Simulation summary

| formula | symmetry | case | theory | remark | γ_surf [J m⁻²] |
|---|---|---|---|---|---|
| CaAs₂S₂F₄ | I4/mmm | (102) surface | DFT-r2SCAN | perhaps lowered by a distortion | 0.07 |
| Cr2TeO6 | P42/mnm | (211) surface | DFT-r2SCAN | - | 1.43 |
| Ni₆Mo₂P₃ | Pmmn | (111) surface, no spin | DFT-r2SCAN | - | 2.03 |
| ZnSiAsP | I2₁2₁2₁ | (011) surface | DFT-r2SCAN | - | 0.92 |
| Mn₂BaO₃ | Immm | (101) surface | DFT-r2SCAN | - | 0.98 |
| RbBaAg2Te4 | I4mm | (118) surface | DFT-r2SCAN | - | 0.33 |
| ordered Sn₀.₉₃₇₅Ge₀.₀₆₂₅H₄ | P1 | (01-1) surface | r²SCAN+rVV10 | - | 0.09 |
| SbTeSe₃ | P2₁/m | (10-3) surface | r²SCAN+rVV10 | perhaps lowered by a distortion | 0.18 |
| silver orthosilicate | P4₂/n | (110) surface | DFT-r2SCAN | - | 0.66 |
| Pt₆MnSc | P4/mmm | (111) surface | DFT-r2SCAN | - | 2.03 |
| W₂CuBiO₈ | P-1 | (001) surface | DFT-r2SCAN | - | 0.45 |
| AlInAuCuSe₄ | I-4 | (100) surface | r²SCAN+rVV10 | - | 0.71 |
| BaGe₆ | Cmcm | (111) surface | DFT-r2SCAN | - | 0.53 |
| AlNa₃As₂ | Ibam | (141) surface | DFT-r2SCAN | - | 0.47 |
| alpha-strontium pyrovanadate | P-1 | (100) surface | DFT-r2SCAN | - | 0.50 |
| Bi₂GeTe₄ | R3m | (0001) surface | r²SCAN+rVV10 | - | 0.17 |
| Ru₅Si₃ | Pbam | (041) surface | DFT-r2SCAN | - | 2.18 |
| LaY2Ge4 | Immm | (001) surface | DFT-r2SCAN | - | 0.86 |
| dihafnium silicide | I4/mcm | (101) surface | DFT (LDA) | - | 2.48 |
| Sc₄PSe₃ | Cmmm | (010) surface | DFT-r2SCAN | - | 0.62 |
| NbNi2Ir | Cmcm | (001) surface, no spin | DFT-r2SCAN | - | 2.39 |
| Ga₃NiGdGe | I4/mmm | (116) surface | DFT-r2SCAN | - | 0.87 |
| Sc₃Se₂S₂ | C2/m | (201) surface | DFT-PBEsol | - | 0.59 |
| Mo₂TmLiO₈ | P2/c | (100) surface, another cut | DFT-r2SCAN | perhaps lowered by a distortion | 0.57 |
| ordered GaSb₀.₇₅As₀.₂₅ | I-42m | (102) surface | r²SCAN+rVV10 | - | 0.71 |
| AlIr₃ | Imm2 | (011) surface | DFT-r2SCAN | - | 2.40 |
| FeGe2 | I4/mcm | (112) surface | DFT-r2SCAN | - | 1.17 |
| CuNa₄TeO₆ | C2/c | (101) surface | DFT-r2SCAN | - | 0.79 |
| CuBa₂O₂I | P2₁/m | (10-1) surface | r²SCAN+rVV10 | - | 0.46 |
| MoCu₂Br₆ | R-3 | (11-26) surface | r²SCAN+rVV10 | perhaps lowered by a distortion | 0.19 |
| SnIrLa₃ | Pnma | (001) surface | DFT-r2SCAN | - | 0.77 |
| L10 AuCu | - | (201) surface | DFT-r2SCAN | - | 1.26 |